Computed values

r2SCAN-D4/SMD//B3LYP-D4 run on scission of the Si-N bond of Si(NH2)2F-NHSiH3 (a Si3N4 model cluster) by OH⁻ in aqueous solution, 1 M etchant, 6 more waters treated explicitly, associative channel (remark: this method missed its lab check; the change with temperature is unreliable; ωB97M-V's Si-N barriers are far below those from measured etch rates) finished: log10(k_Eyring/s⁻¹) per bond at 80 °C with 1 mol/L etchant = 5.3
DLPNO-CCSD(T)/CBS//B3LYP-D4 plus ωB97M-V/SMD solvation run on HF2⁻-induced cleavage of the Si-C bond of SiF3-C2H5 in water (cluster model of an as-deposited or plasma-treated low-k film), 1 M etchant, 3 more waters treated explicitly, associative channel (remark: this method missed its lab check; the change with temperature is unreliable) finished: log10(k_Eyring/s⁻¹) per bond at 80 °C with 1 mol/L etchant = -7.1
LC-ωPBE-D3(BJ)/SMD//B3LYP-D4 run on the aqueous cleavage of the Si-O bond of SiH(SiH3)2-OH (a cluster model of silicon) by F⁻, 3 further explicit waters, etchant at 1 mol/L, associative path (remark: this method missed its lab check; rough, as its top isn't a saddle) finished: log10(k_Eyring/s⁻¹) per bond at 25 °C with 1 mol/L etchant = -3.8
LC-ωPBE-D3(BJ)/SMD//B3LYP-D4 run on Si-O bond breaking in Si(CH2CH2CF3)(CH3)2-OSiH3 by acid hydrolysis with aqueous H3O⁺, as a cluster model of a silylated oxide or low-k film, 1 M etchant, 3 more waters treated explicitly, associative channel (remark: this method missed its lab check; the change with temperature is unreliable; probably too high, as the hydronium must stay beside the bond) finished: log10(k_Eyring/s⁻¹) per bond at 80 °C with 1 mol/L etchant = -3.7, log10(k_Eyring/s⁻¹) per bond at 160 °C with 1 mol/L etchant = -2.4
ωB97M-V/C-PCM//B3LYP-D4 run on the aqueous cleavage of the Si-O bond of Si(CH3)2-O in the ring Si(CH3)2O(SiH2O) (a cluster model of a low-k organosilicate) by F⁻, 3 further explicit waters, etchant at 1 mol/L, associative path (remark: this method missed its lab check; the change with temperature is unreliable) finished: log10(k_Eyring/s⁻¹) per bond at 80 °C with 1 mol/L etchant = 5.5
LC-ωPBE-D3(BJ)/SMD//B3LYP-D4 run on aqueous-phase OH⁻ attack cleaving the Hf–N linkage of the HfF3-NH2 cluster representing an oxidized hafnium nitride surface, reactants plus 3 explicit H2O, etchant conc. 1 M, hydrolysis route (remark: this method missed its lab check; the change with temperature is unreliable; the metal has fewer neighbors than in many solids, so may react far more easily than its film; the metal may hold too few waters; ωB97M-V's barriers on metals are below measured ones) finished: log10(k_Eyring/s⁻¹) per bond at 80 °C with 1 mol/L etchant = 4.3
LC-ωPBE-D3(BJ)/SMD//B3LYP-D4 run on joint attack of aqueous HF and H3O⁺ on cluster-modeled low-k organosilicate (Si(CH3)2(OH)-OSi(OH)3) with Si-O bond rupture, 1 M pre-complexed etchant, +3 explicit H2O, direct reaction, no adduct formed (remark: this method missed its lab check) finished: log10 of the Eyring rate constant per bond (s⁻¹) at 25 °C and 1 M preassociated etchant = -0.5
ωB97M-V/C-PCM//B3LYP-D4 run on Hf-O bond breaking in the cluster Hf(OH)3-OTi(OH)3, modelling doped or mixed HfO2, by HF together with H3O⁺ in aqueous solution, pathway with the new ligand coordinating to the metal first, 3 additional explicit waters, preformed etchant complex at 1 mol/L (remark: this method missed its lab check; the change with temperature is unreliable; the metal has fewer neighbors than in many solids, so may react far more easily than its film; the metal may hold too few waters; ωB97M-V's barriers on metals are below measured ones; forms with a further bridge, which can be much lower, were left out) finished: log10 of the Eyring rate constant per bond (s⁻¹) at 80 °C and 1 M preassociated etchant = 0.7
ωB97M-V/C-PCM//B3LYP-D4 run on oxidation of the Al–N bond in the AlN cluster model Al(OH)2(H2O)-NH2 by H2O2 in aqueous solution, 3 additional explicit water molecules, 1 M etchant, stepwise oxidation (remark: this method missed its lab check; the change with temperature is unreliable; probably too high, as this functional overestimates saddles with a long O-O bond; the metal has fewer neighbors than in many solids, so may react far more easily than its film; the metal may hold too few waters; ωB97M-V's barriers on metals are below measured ones) finished: log10(k_Eyring/s⁻¹) per bond at 80 °C with 1 mol/L etchant = -9.1
LC-ωPBE-D3(BJ)/SMD//B3LYP-D4 run on Si-Si bond cleavage in SiH2(SiH3)-SiH3 (a cluster model of silicon) by OH⁻ in aqueous solution, 1 M etchant, 4 more waters treated explicitly, associative channel (remark: this method missed its lab check; the change with temperature is unreliable) finished: log10(k_Eyring/s⁻¹) per bond at 80 °C with 1 mol/L etchant = 1.1
r2SCAN-D4/SMD//B3LYP-D4 run on Al-O bond breaking by H2O in the water-solvated Al(OH)F(H2O)-OAl(OH)2(H2O) cluster model of Al2O3, 3 extra explicit H2O, pure water, hydrolysis reaction (remark: this method missed its lab check; the change with temperature is unreliable; the metal has fewer neighbors than in many solids, so may react far more easily than its film; the metal may hold too few waters; ωB97M-V's barriers on metals are below measured ones; forms with a further bridge, which can be much lower, were left out) finished: decadic logarithm of the Eyring–Polanyi rate per bond in s⁻¹ at 80 °C in neat water = 6.7, decadic logarithm of the Eyring–Polanyi rate per bond in s⁻¹ at 160 °C in neat water = 7.7
LC-ωPBE-D3(BJ)/SMD//B3LYP-D4 run on wet-etch step in which HF and H3O⁺ in water jointly break the Si-Ge bond of the SiGe cluster model SiH(OH)2-GeH3, 1 M pre-complexed etchant, +3 explicit H2O, associative route (remark: this method missed its lab check; the change with temperature is unreliable; ωB97M-V's barriers for Ge and SiGe are far above those from measured etch rates) finished: log10 of the Eyring rate constant per bond (s⁻¹) at 80 °C and 1 M preassociated etchant = -3.0